DFT (LDA) run on ordered Sc3Ga0.25Al0.75 [P4/mmm, No. 123], manganese on the scandium site (Mn_Sc) (site 3 of 5), 1/24 substitution (remark: doubtful: it includes the strain energy of another functional's geometry) finished: substitution energy E_sub = 1.03 eV
DFT-PBEsol run on Ba2Cu3O4Br2 [Fmmm], Ga substituting for Cu (site 1 of 2), 1 in 9 finished: substitution energy E_sub = -2.44 eV